First-principles data

| formula | system | functional | shortest bond from adsorbate F to surface Mo [Å] | F-H bond length within the adsorbate [Å] |
|---|---|---|---|---|
| HF on O-precovered Mo(110) (8.0 O/nm²) | slab area 1.12 × 10⁻¹⁴ cm² per cell | rev-vdW-DF2 | 2.40 | 1.00 |